At the r2SCAN level, thortveitite-type Mg₂As₂O₇ (C2/m) shows an energy offset between the first and second valence bands of 0.11 eV. According to r2SCAN, rhombohedral Ba₃Pt₈Zn (R3m) has a Fermi-level density of states g(EF) in the presence of SOC of 0.39 per eV per atom. At the r2SCAN level, cubic LiScPtIn (F4̄3m) shows a shortest Li–In bond length of 2.82 Å and a shortest Sc–Pt bond length of 2.82 Å. At the HSE06 level, triclinic Rb₂Ti₄H₃F₂₁ (P1̄) shows a calculated smallest direct band-gap energy Eg,dir of 6.91 eV and a calculated band gap in the presence of spin-orbit coupling of 6.90 eV.